Calculated properties

At the HSE06 level, the vanadium germanide VGe (space group No. 198) (remark: without LO-TO splitting) shows a highest phonon wavenumber at q = 0 (without LO–TO splitting) of 344 1/cm.

According to PBEsol, AlBAs2 (space group R3m) (+1% biaxial strain in the (0001) plane) (remark: without LO-TO splitting) has a highest phonon wavenumber at q = 0 (without LO–TO splitting) of 631 1/cm.

According to PBEsol, the tungsten molybdenum silicide W2MoSi (space group No. 131) (remark: without LO-TO splitting) has a highest phonon wavenumber at q = 0 (without LO–TO splitting) of 339 1/cm.

At the PBEsol level, the cadmium mercury zinc sulfide CdHgZn3S5 (space group No. 44) (remark: without LO-TO splitting) shows a highest phonon wavenumber at q = 0 (without LO–TO splitting) of 316 1/cm.